According to r²SCAN-D4//rev-vdW-DF2, gaseous Ti2(dmae)4(C2H4O2)2 in the saturated vapor over solid Ti2(dmae)4(C2H4O2)2 (C2H4O2 has SMILES [O-]CC[O-]) (molecular crystal, space group P-1, 1 formula unit per primitive cell) (remark: the same calculation in rev-vdW-DF2 missed its lab check on differences between like compounds; melting and decomposition are ignored; this method overstates metal-organics' vapor pressures, on average over tenfold) has a mole fraction x at the 1 Torr vapor-pressure temperature of 0.13.